* Pd₂InGa in Cmmm: PBEsol density of states within about 0.4 eV of the Fermi level 0.367 states/eV per atom, highest zone-centre vibration of the computed cell 193.2 cm⁻¹